First-principles data

Task: estimate the LDA result for cation-deficient wurtzite AlN with 2.08% of cation sites vacant to compensate Zr on 6.25% of cation sites ((0001) film, 0% biaxial strain, one Al₄₄Zr₃N₄₈ SQS) (remark: the same calculation in r2SCAN+rVV10 missed its lab check).
Answer: electromechanical coupling kt² 13.2 %